First-principles data

Zn2Al2Ba in I4/mmm, tetragonal
functional: rev-vdW-DF2
lowest optical phonon at the zone centre (negative if imaginary): 99.80 cm⁻¹

V5Mo2 in I4/mmm, at 10 GPa
functional: r2SCAN
lowest optical phonon at the zone centre (negative if imaginary): 35.58 cm⁻¹